First-principles data

At the r²SCAN on r²SCAN+rVV10 geometries level, one Cl2 molecule in amorphous SiO₂ (densified) (at one cell's limiting aperture, a ring window of 9 Si and 9 O atoms, centered 1.96 Å from the closest atom of the undeformed glass, nearest contact Cl–O 2.59 Å) (remark: not checked against measurements; the glass is a bond-switching model; for the intact gas, which may also react with the glass) shows an activation energy of permeability (peak of the lowest-barrier path across the glass, gas-phase reference) of 3.07 eV and an activation energy for diffusion, from the most stable site to the top of the easiest path through the glass of 2.67 eV.
At the rev-vdW-DF2 on r²SCAN+rVV10 geometries level, one N2 molecule in vitreous Al₂O₃ (at the migration bottleneck of one glass model, centred 0.73 Å from the nearest atom before gas insertion, tightest contact 1.95 Å from guest N to host O) (remark: not checked against measurements; a learned potential made the glass; bonds of the glass change; for the intact gas, which may also react with the glass; the gas is partly an ion, which semilocal DFT favours; one of the path's saddles is unconfirmed, so the barrier may be too low; a lower path may be missing) shows an activation energy of permeability (peak of the lowest-barrier path across the glass, gas-phase reference) of 5.21 eV and an activation energy for diffusion, from the most stable site to the top of the easiest path through the glass of 4.20 eV.
At the rev-vdW-DF2 on r²SCAN+rVV10 geometries level, one CO molecule in H-free a-SiO_xC_y with 9 at.% C (cell composition Si₄₂C₁₀O₆₄) (limiting constriction of one cell, 12 Si/1 C/11 O ring, centered 2.84 Å from the closest atom of the pristine network, guest–host d_min = 2.85 Å for C···O) (remark: not checked against measurements; the glass is a bond-switching model; for the intact gas, which may also react with the glass) shows an activation energy of permeability (peak of the lowest-barrier path across the glass, gas-phase reference) of -0.08 eV and an activation energy for diffusion, from the most stable site to the top of the easiest path through the glass of 0.24 eV.
At the PBE0-D3(BJ) on r²SCAN+rVV10 geometries level, one Ne atom in OSG (SiCOH) with two methyl groups per three Si atoms (modeled as Si₂₇C₁₈O₄₅H₅₄) (at the migration bottleneck of one glass model, centred 1.88 Å from the nearest atom before gas insertion, tightest contact 2.09 Å from guest Ne to host H) (remark: not checked against measurements; the glass is a bond-switching model) shows an activation energy of permeability (peak of the lowest-barrier path across the glass, gas-phase reference) of 0.27 eV and an activation energy for diffusion, from the most stable site to the top of the easiest path through the glass of 0.34 eV.
At the r²SCAN+rVV10 level, one Kr atom in amorphous SiCN:H with a hydrogen content of 21 at.% (simulation cell Si₄₆N₃₂C₂₆H₂₈) (at the bottleneck of one simulation cell, in a ring of 6 Si, 3 C and 3 N atoms, centered 0.7 Å from the nearest atom of the unperturbed glass, shortest contact Kr–H 2.34 Å) (remark: not checked against measurements; the glass is a bond-switching model; bonds of the glass change) shows an activation energy of permeability (peak of the lowest-barrier path across the glass, gas-phase reference) of 5.23 eV and a ΔE_ZPE for the barrier to permeation of 0.03 eV.
According to r²SCAN+rVV10, one N2 molecule in amorphous SiCN:H with a hydrogen content of 39 at.% (simulation cell Si₃₆N₂₂C₂₈H₅₄) (remark: not checked against measurements; the glass is a bond-switching model; in some cells the top is approximate, as no saddle converged, or a lower path may be missing) has a median of E_TS − E_gas for permeation over 5 cells (TS: highest point of the easiest path through the glass, gas: free-gas reference state) of 0.48 eV, an E_top − E_gas for permeation, ZPE included (highest point of the easiest path through the glass above the free-gas level, 5-cell median) of 0.52 eV, a median diffusion activation energy E_D (5 cells, maximum along the most favourable pathway through the glass, measured from the most stable site) of 0.65 eV and a diffusion barrier including zero-point energy, from the lowest-energy site to the top of the easiest path through the glass (median over 5 cells) of 0.67 eV.
According to r²SCAN on r²SCAN+rVV10 geometries, one He atom in borophosphosilicate glass (Si₂₈B₆P₄O₇₅, B:P:Si = 3:2:14) (at one cell's bottleneck, in a ring of 5 Si, 1 B, 1 P and 7 O atoms, centred 2.23 Å from the nearest atom of the undisturbed glass, closest contact He to B 2.41 Å) (remark: not checked against measurements; the glass is a bond-switching model) has an activation energy of permeability (peak of the lowest-barrier path across the glass, gas-phase reference) of 0.19 eV and an activation energy for diffusion, from the most stable site to the top of the easiest path through the glass of 0.20 eV.
According to rev-vdW-DF2 on r²SCAN+rVV10 geometries, one HF molecule in P2O5-SiO2 glass with an atomic ratio Si:P of 8:1 (model composition Si₃₂P₄O₇₄) (bottleneck of one cell, ring = 8 Si + 1 P + 9 O, d(bottleneck center–nearest atom) = 2.24 Å in the unperturbed host, guest–host d_min = 1.51 Å for H···O) (remark: not checked against measurements; the glass is a bond-switching model) has an activation energy of permeability (peak of the lowest-barrier path across the glass, gas-phase reference) of 0.17 eV and an activation energy for diffusion, from the most stable site to the top of the easiest path through the glass of 0.84 eV.
According to r²SCAN on r²SCAN+rVV10 geometries, one CH4 molecule in vitreous Si₄O₅N₂ (bottleneck of one cell, ring = 6 Si + 1 N + 5 O, d(bottleneck center–nearest atom) = 2.07 Å in the unperturbed host, guest–host d_min = 1.82 Å for H···O) (remark: not checked against measurements; a learned potential made the glass) has an activation energy of permeability (peak of the lowest-barrier path across the glass, gas-phase reference) of 3.65 eV and an activation energy for diffusion, from the most stable site to the top of the easiest path through the glass of 3.33 eV.
According to rev-vdW-DF2 on r²SCAN+rVV10 geometries, one H2 molecule in amorphous SiO2 with one OH group to six Si (modelled as Si36O75H6) (at one cell's bottleneck, in a ring of 12 Si and 12 O atoms, centred 2.43 Å from the nearest atom of the undisturbed glass, closest contact H to O 2.40 Å) (remark: not checked against measurements; the glass is a bond-switching model) has an activation energy of permeability (peak of the lowest-barrier path across the glass, gas-phase reference) of 0.11 eV and an activation energy for diffusion, from the most stable site to the top of the easiest path through the glass of 0.25 eV.
At the PBE0-D3(BJ) on r²SCAN+rVV10 geometries level, one H2O molecule in vitreous TiO₂ (at the migration bottleneck of one glass model, centred 1.59 Å from the nearest atom before gas insertion, tightest contact 1.38 Å from guest H to host O) (remark: not checked against measurements; a learned potential made the glass; bonds of the glass change; for the intact gas, which may also react with the glass; the gas reacts beyond the saddle; a lower path may be missing) shows an activation energy of permeability (peak of the lowest-barrier path across the glass, gas-phase reference) of 2.12 eV and an activation energy for diffusion, from the most stable site to the top of the easiest path through the glass of 3.01 eV.
According to rev-vdW-DF2 on r²SCAN+rVV10 geometries, one CH4 molecule in a-SiBCN containing 8 at.% H (Si₂₈B₂₄N₅₄C₈H₁₀ cell) (remark: not checked against measurements; the glass is a bond-switching model; for the intact gas, which may also react with the glass) has a median of E_TS − E_gas for permeation over 5 cells (TS: highest point of the easiest path through the glass, gas: free-gas reference state) of 2.09 eV.
According to r²SCAN+rVV10, one Ne atom in amorphous silicon oxyfluoride (SiOF) whose F atomic fraction is 7% (represented by Si₃₆F₈O₆₈) (at one cell's limiting aperture, a ring window of 7 Si and 7 O atoms, centered 2.04 Å from the closest atom of the undeformed glass, nearest contact Ne–O 2.49 Å) (remark: not checked against measurements; the glass is a bond-switching model) has an activation energy of permeability (peak of the lowest-barrier path across the glass, gas-phase reference) of 0.19 eV, an activation energy for diffusion, from the most stable site to the top of the easiest path through the glass of 0.35 eV and a ΔE_ZPE for the barrier to permeation of 0.02 eV.
According to PBE0-D3(BJ) on r²SCAN+rVV10 geometries, one Ar atom in vitreous HfO₂ (remark: not checked against measurements; a learned potential made the glass; in some cells a lower path may be missing) has a median of E_TS − E_gas for permeation over 5 cells (TS: highest point of the easiest path through the glass, gas: free-gas reference state) of 5.35 eV and a median diffusion activation energy E_D (5 cells, maximum along the most favourable pathway through the glass, measured from the most stable site) of 3.51 eV.
According to r²SCAN on r²SCAN+rVV10 geometries, one H2O molecule in organosilicate glass (SiCOH) with 25% of the bridging O atoms replaced by CH₂ (Si₃₂C₁₆O₄₈H₃₂ supercell) (at the migration bottleneck of one glass model, centred 1.75 Å from the nearest atom before gas insertion, tightest contact 1.89 Å from guest H to host O) (remark: not checked against measurements; the glass is a bond-switching model) has an activation energy of permeability (peak of the lowest-barrier path across the glass, gas-phase reference) of -0.03 eV and an activation energy for diffusion, from the most stable site to the top of the easiest path through the glass of 0.41 eV.
At the rev-vdW-DF2 on r²SCAN+rVV10 geometries level, one H2O molecule in hydrogenated amorphous silicon nitride (SiN:H) with 20% H (modelled as Si44N62H26) (at one cell's bottleneck, centred 0.62 Å from the nearest atom of the undisturbed glass, closest contact H to H 1.40 Å) (remark: not checked against measurements; the glass is a bond-switching model; for the intact gas, which may also react with the glass) shows an activation energy of permeability (peak of the lowest-barrier path across the glass, gas-phase reference) of 1.68 eV and an activation energy for diffusion, from the most stable site to the top of the easiest path through the glass of 2.23 eV.
According to rev-vdW-DF2 on r²SCAN+rVV10 geometries, one CO2 molecule in amorphous SiOCN with 11% H (modelled as Si40O40N18C10H14) (at one cell's bottleneck, in a ring of 8 Si, 1 C, 1 N and 6 O atoms, centred 1.93 Å from the nearest atom of the undisturbed glass, closest contact O to O 2.40 Å) (remark: not checked against measurements; the glass is a bond-switching model; for the intact gas, which may also react with the glass) has an activation energy of permeability (peak of the lowest-barrier path across the glass, gas-phase reference) of 1.90 eV and an activation energy for diffusion, from the most stable site to the top of the easiest path through the glass of 2.36 eV.
At the rev-vdW-DF2 on r²SCAN+rVV10 geometries level, one H2 molecule in Si₂₂C₂₂O₃₃H₆₆ supercell representing low-k OSG (SiCOH) with one terminal methyl per Si (bottleneck of one cell, d(center–nearest atom) = 1.28 Å in the unperturbed host, guest–host d_min = 2.20 Å for H···H) (remark: not checked against measurements; the glass is a bond-switching model) shows an activation energy of permeability (peak of the lowest-barrier path across the glass, gas-phase reference) of 0.22 eV and an activation energy for diffusion, from the most stable site to the top of the easiest path through the glass of 0.34 eV.
At the PBE0-D3(BJ) on r²SCAN+rVV10 geometries level, one H2 molecule in amorphous SiOₓ with x = 1.5 (modelled as Si44O66) (at one cell's bottleneck, in a ring of 7 Si and 7 O atoms, centred 2.29 Å from the nearest atom of the undisturbed glass, closest contact H to O 2.36 Å) (remark: not checked against measurements; the glass is a bond-switching model) shows an activation energy of permeability (peak of the lowest-barrier path across the glass, gas-phase reference) of 0.28 eV and an activation energy for diffusion, from the most stable site to the top of the easiest path through the glass of 0.44 eV.
At the PBE0-D3(BJ) on r²SCAN+rVV10 geometries level, one He atom in vitreous HfSiO₄ (bottleneck of one cell, ring = 2 Hf + 4 Si + 6 O, d(bottleneck center–nearest atom) = 1.93 Å in the unperturbed host, guest–host d_min = 2.18 Å for He···O) (remark: not checked against measurements; a learned potential made the glass) shows an activation energy of permeability (peak of the lowest-barrier path across the glass, gas-phase reference) of 0.51 eV and an activation energy for diffusion, from the most stable site to the top of the easiest path through the glass of 0.54 eV.
At the r²SCAN on r²SCAN+rVV10 geometries level, one CO molecule in non-crystalline SiC hydrogenated to 42 at.% H (cell formula Si₄₀C₄₄H₆₀) (remark: not checked against measurements; the glass is a bond-switching model; for the intact gas, which may also react with the glass; in some cells a lower path may be missing) shows a median of E_TS − E_gas for permeation over 5 cells (TS: highest point of the easiest path through the glass, gas: free-gas reference state) of 2.00 eV and a median diffusion activation energy E_D (5 cells, maximum along the most favourable pathway through the glass, measured from the most stable site) of 1.62 eV.
According to rev-vdW-DF2 on r²SCAN+rVV10 geometries, one H2O molecule in organosilicate glass (SiCOH) with one methyl group to three Si (modelled as Si30C10O55H30) (at one cell's bottleneck, in a ring of 10 Si and 10 O atoms, centred 2.58 Å from the nearest atom of the undisturbed glass, closest contact H to O 1.86 Å) (remark: not checked against measurements; the glass is a bond-switching model) has an activation energy of permeability (peak of the lowest-barrier path across the glass, gas-phase reference) of 0.07 eV and an activation energy for diffusion, from the most stable site to the top of the easiest path through the glass of 0.57 eV.
According to rev-vdW-DF2 on r²SCAN+rVV10 geometries, one Kr atom in amorphous ZrO2 (at one cell's bottleneck, in a ring of 5 Zr and 5 O atoms, centred 1.78 Å from the nearest atom of the undisturbed glass, closest contact Kr to O 2.50 Å) (remark: not checked against measurements; a learned potential made the glass; bonds of the glass change; a lower path may be missing) has an activation energy of permeability (peak of the lowest-barrier path across the glass, gas-phase reference) of 6.44 eV and an activation energy for diffusion, from the most stable site to the top of the easiest path through the glass of 4.41 eV.
According to PBE0-D3(BJ) on r²SCAN+rVV10 geometries, one NH3 molecule in hydrogenated amorphous carbon (a-C:H, 36 at.% H, C₉₆H₅₄ cell) (bottleneck of one cell, d(center–nearest atom) = 1.77 Å in the unperturbed host, guest–host d_min = 1.65 Å for H···H) (remark: not checked against measurements; the glass is a bond-switching model; for the intact gas, which may also react with the glass) has an activation energy of permeability (peak of the lowest-barrier path across the glass, gas-phase reference) of 1.09 eV and an activation energy for diffusion, from the most stable site to the top of the easiest path through the glass of 1.55 eV.